DFT results

When orthorhombic Li3 P1 S2 Se2 [Fmm2, no. 42] is calculated with DFT-r2SCAN, the mean high-frequency relative permittivity is 4.282 and the static refractive index n(0) averaged over directions is 2.069.